Computed values

3C-SiC (F-43m); GFN1-xTB (tight binding); vL (polycrystal) 11.46 km/s; isotropic aggregate VS 6.819 km/s; θD from the mean sound velocity 1002 K [experiment: longitudinal speed of sound 11.2 km/s (cubic), Debye temperature 1200 K (3C); SiC (phase not stated): transverse speed of sound 7.43 km/s (ultrasonic)]
Pt1 Se2 Te4 W2 (P3m1), on the lattice of Cr2PtSe2Te4; DFT-r2SCAN (remark: doubtful); electronic density of states near the Fermi level (within about 0.2 eV) 0.333 states/eV per atom